First-principles data

crystal; symmetry; case; experiment; functional; result
rhombohedral Fe15 Th2 V2; No. 166; -; -; DFT-r2SCAN; "max. atomic moment 2.81 μ_B; μ0M 1.38 T; absolute value of the spin polarization at EF 46 %"
rhombohedral thorium ditelluride; No. 166; -; -; DFT-HSE06; theoretical Eg^dir 2.23 eV
cubic Pa1 Ru2 Sc1; No. 225; -; -; DFT-r2SCAN; net magnetic moment μ 0.00 μB/atom
LiSc2Cl6; C2/c; -; -; DFT-r2SCAN; V/N 24.0 Å³ per atom
orthorhombic F3 K1 Yb1; No. 62; -; -; DFT-PBE; net magnetic moment μ 0.02 μB/atom
body-centered cubic vanadium metal; -; without spin polarization; V (Im-3m): bulk modulus = 161.9 GPa (298 K); DFT-r2SCAN; incompressibility 194 GPa
tetragonal Ba2 Cr2 O9 V3; No. 123; -; -; DFT-PBE; "mass density 6.17 g/cm³; formation energy ΔEcp relative to the most competing phases 96 meV atom⁻¹; atomisation energy per atom 5.83 eV/atom; density of states at the Fermi energy 0.41 per eV per atom"
RbCaSb; P4/nmm; -; -; DFT-HSE06; theoretical bandgap energy 2.13 eV
rhombohedral diniobium trioxide; No. 148; -; -; DFT-r2SCAN; theoretical bandgap energy 0.25 eV
monoclinic As1 Br5 F3 Sb1; No. 8; -; -; r²SCAN+D4; V/N 29.1 Å³ per atom
monoclinic O11 V5; No. 5; -; -; DFT-r2SCAN; formation enthalpy -2.50 eV/atom
tetragonal Ag1 Mg1 Sc1; No. 107; -; -; DFT-r2SCAN; net magnetic moment μ 0.00 μB/atom